GeSi2N4 (space group P21/m) was studied in PET-OMat-S (machine-learned potential), where its mean atomic volume equals 11.3 Å3/atom.